First-principles data

Cd₂PbTe₃ (C2/c)
functional: PET-OMAD-S (machine-learned potential)
bulk modulus K: 47 GPa

ordered ZnSe₀.₂Te₀.₈ (Cm)
functional: DFT-PBEsol
hole effective mass (harmonic mean over directions): 0.194 mₑ

CuAu₃ (Pmmn)
functional: DFT-PBEsol
DOS within ~0.2 eV of EF: 0.312 states/eV per atom
G_VRH: 25.03 GPa
VRH Young's modulus: 71.60 GPa
Poisson's ratio νH in the Hill approximation: 0.430
longitudinal wave speed cL in a polycrystal: 3.444 km s⁻¹
vt (polycrystal): 1.204 km s⁻¹

CoInAl2 (Cmcm)
functional: DFT-r2SCAN
mass density: 5.948 g/cm3
average distance from each atom to its closest neighbor: 2.497 Å
cell parameter a: 3.721 Å
b-axis lattice constant: 9.029 Å
unit cell dimension c: 7.568 Å
avg. NN distance at the In site (13 neighbors): 2.966 Å

SnPbLi₂S₂Se₂ (P2), 44% unlike-species pairs, P2 ordering
functional: r²SCAN+rVV10
remark: doubtful: it includes the strain energy of another functional's geometry
relative energy E_rel (reference: C2 ordering): 4.548 meV per atom

Co₃Ir₃WTa (Amm2)
functional: DFT-r2SCAN
maximum first-shell bond length around tungsten: 2.762 Å

InGaNSb (P3m1)
functional: v2-sregTM
DOS within ~0.2 eV of EF: 0.284 states/eV per atom

CoMo₅Ti₂ (Pmmm)
functional: PBEsol+DMFT
largest persistent d-electron local moment in the paramagnet: 0.499 Bohr magnetons
largest unscreened (instantaneous) d-shell local moment: 1.766 Bohr magnetons
quasiparticle mass enhancement: 1.336

lanthanum oxide (Pnma), (100) biaxial strain, ε = -0.5%
functional: PBE0
calculated band gap Eg: 4.54 eV
experiment: unstrained La2O3 (hexagonal, P-3m1): band gap 5.8 eV

Zr2Ta2NbCo (C2/m), +2% uniaxial strain along [001]
functional: DFT-PBEsol
DOS within ~0.2 eV of EF: 0.795 states/eV per atom
E_strain: 3.592 meV per atom
stress along the uniaxial loading direction (positive for tension): 3.153 GPa

NbCuO₃ (R-3)
functional: DFT-PBEsol
remark: doubtful
hole effective mass (harmonic mean over directions): 4.362 mₑ

Mg₂Ba₂Sb₃ (C2/m), -0.5% [001] uniaxial strain
functional: DFT-HSE06
average volume per atom: 34.2 A^3/atom